Simulation summary

## Ce-substituted Pca2₁ ZrO2, 6.25% of cation sites, (001) thin film, in-plane biaxial strain +3%, one Zr30Ce2O64 quasirandom supercell, homogeneous ferroelectric switching along the Pbcm path in which O²⁻ penetrates the cation planes
DFT-PBEsol results
remark: the same calculation in r2SCAN+rVV10 missed its lab check; real films switch at far lower fields
intrinsic coercive field from max. dE/dP along the path, forward switching: 13.5 MV/cm
E_c (intrinsic, max. path slope, backward): 13.4 MV/cm